[HSE06@PBE] BiSbSeTe2 (R3m), sheet, 2 layers (remark: doubtful): electron affinity = 4.27 eV
[AM05] MgI2 (magnesium diiodide), Mg-site Zn (ZnMg) in a sheet, sublattice concentration 1/12: electron affinity = 3.40 eV
[DFT-PBE] rock-salt thallous bromide (Fm-3m, no. 225), (001) surface plane, film thickness 6.8 Å: electron affinity = 2.46 eV
[HSE06@PBE] orthorhombic ZrGeTe4 (Cmc2_1, no. 36), (110) surface plane, film thickness 11.5 Å: electron affinity = 3.86 eV
[DFT-PBE] monoclinic ordered Ga0.75Al0.25Sb (Cm, no. 8), (010) surface plane, film thickness 10.8 Å: electron affinity = 4.06 eV
[DFT-PBE] Bi2InSbS2Te4, two-dimensional crystal (remark: doubtful): electron affinity = 4.42 eV
[WC] w-boron nitride (P6_3mc, no. 186), (10-10) surface plane, film thickness 4.4 Å: electron affinity = 1.25 eV [experiment: BN (cubic, F-43m): electron affinity -0.3 eV]
[DFT-HSE06] rhombohedral Hg2Zn2Se2TeS (R3m, no. 160), (11-20) surface plane, film thickness 10.7 Å: electron affinity = 4.36 eV
[DFT-PBEsol] tetragonal LiBeAs (P4/nmm, no. 129), (100) surface plane, film thickness 7.5 Å: electron affinity = 2.90 eV
[DFT-HSE06] pyrite-type ruthenium(IV) sulfide, (001) surface plane, film thickness 5.6 Å: electron affinity = 3.65 eV
[DFT-PBE] trigonal MgZnSSe (P3m1, no. 156), (11-20) surface plane, film thickness 8.1 Å: electron affinity = 3.57 eV
[DFT-PBE] trigonal SnO2 (tin(IV) oxide) (P3_221, no. 154), (0001) surface plane, film thickness 10.6 Å: electron affinity = 5.72 eV [experiment: SnO2 (P42/mnm): electron affinity 4.8 eV]
[DFT (LDA)] thallous fluoride-I, two-dimensional crystal, 1L: electron affinity = 2.56 eV
[DFT-PBE] Y2ScGaN4 (R3m), (11-20) surface, 6.6 Å film: electron affinity = 1.96 eV
[DFT-HSE06] chalcopyrite silver aluminum disulfide, (110) surface plane, film thickness 9.9 Å: electron affinity = 3.64 eV
[DFT (LDA)] trigonal InGaSSe (P3m1, no. 156), two-dimensional crystal, N = 3 layers: electron affinity = 5.08 eV